{"compound": "Ti4CuAg5", "space_group": "Amm2", "method": "r2SCAN", "remark": "doubtful: the cell and its end members may not have kept one structure", "energy of mixing from Ti2Cu3 and Ti2Ag3 in the I4/mmm structure [meV/atom]": 35.62}